Formula & Space group & Case & Method & Remark & Result \\
\hline
TaRh6Pt5 & Cmmm & - & MACE-MPA-0 (machine-learned potential) & without LO-TO splitting & highest Γ-point phonon frequency 196 1/cm \\
LaYCu2O2Te2 & P4mm, #99 & As replacing Te (As(Te)) (site 1 of 2), 1/8 substitution & HSE06 & doubtful: it includes the strain energy of another functional's geometry & ΔE_sub 1.04 eV \\
Pd2InGa & P63/mmc & - & PET-OMAD-S (machine-learned potential) & - & average volume per atom 16.8 Å3/atom \\
In4Ga4Se7Te & Pm & Hg substituting for In (site 1 of 4), 1 in 8 & PET-OMat-S+D3(BJ) (machine-learned potential) & - & ΔE_sub 0.90 eV \\
GdS2 & P21/c, #14 & - & HSE06 & - & theoretical width of the largest electronic gap close to EF 0.873 eV; theoretical HOMO-LUMO energy gap ΔEHL 0.873 eV; largest atomic spin magnetic moment 7.021 Bohr magnetons \\
rock-salt VN & - & - & PBEsol+DMFT & - & largest local d moment surviving at long times in the paramagnet 0.384 Bohr magnetons; largest instantaneous d-electron local moment 1.776 Bohr magnetons; quasiparticle mass enhancement 1.550 \\
Mg4Zn4Te3Se5 & P1, #1 & - & mBJ & - & harmonic average of the effective mass of holes over crystal directions 0.618 m0 \\
LuAgTe2 & P-3m1, #164 & I replacing Te (I(Te)), 1/18 substitution & r2SCAN & - & ΔE_sub 0.54 eV \\
SrMgZn2Si2 & P-3m1 & - & HSE06 & - & theoretical electronic band gap 0.00 eV \\
chalcopyrite MgSiP2 & - & Ir replacing Si (Ir(Si)), 1/10 substitution & LDA & doubtful & M_tot per cell 0.001 Bohr magnetons; largest atomic spin magnetic moment 0.000 Bohr magnetons \\
MgYbGa4 & P-6m2, #187 & - & SevenNet-0 (machine-learned potential) & - & bulk modulus K 49 GPa \\
Tl3BS3 & P21/m & Br substituting for S (site 2 of 2), 1 in 12 & HSE06 & doubtful: it includes the strain energy of another functional's geometry & ΔE_sub 1.04 eV \\